Calculated properties

Crystal  System  Functional  Remark  Result
cleavage of the In–O bond by H₃PO₄ in water for the In(OH)F(H₂O)-OIn(OH)₂(H₂O) cluster model of In₂O₃  microsolvated by 3 extra waters, 1 mol/L etchant, metal binds the entering ligand first  ωB97M-V/SMD//B3LYP-D4  this method missed its lab check; includes the metal's uptake of water; the metal may hold too few waters; forms with a further bridge, which can be much lower, were left out  ΔG(separated reactants → reactant complex) at 25 °C -98.3 kJ/mol; Gibbs free energy of the first transition state (In-O bond formation) relative to the separated reactants at 25 °C -84.1 kJ/mol; Gibbs energy at 25 °C of the second transition state, where the indium–oxygen bond breaks, referenced to infinitely separated reactants -79.8 kJ/mol; ΔGPC relative to isolated reactants (T = 25 °C) -91.5 kJ/mol
HF attack on Si(OH)₃-OH in water with cleavage of the Si-O bond  4 added explicit waters, c(etchant) = 1 mol/L, along the associative path  LC-ωPBE-D3(BJ)/SMD//B3LYP-D4  this method missed its lab check  ΔG(separated reactants → reactant complex) at 25 °C 19.9 kJ/mol; Gibbs free energy of the first transition state (Si-F bond formation) relative to the separated reactants at 25 °C 63.4 kJ/mol; free energy of intermediate 1 (adduct) at 25 °C with respect to the separated reactants 37.0 kJ/mol; G(INT2, adduct) − G(separated reactants) at 25 °C 23.1 kJ/mol; Gibbs free energy of TS3 (Si-O bond cleavage) relative to the separated reactants at 25 °C 32.8 kJ/mol; ΔGPC relative to isolated reactants (T = 25 °C) 3.0 kJ/mol